First-principles data

BeScON (P3m1) was studied in DD-r2SCANH, where its minimum direct energy gap less the fundamental gap with the dielectric-dependent hybrid DD-r²SCANH equals 1.01 eV.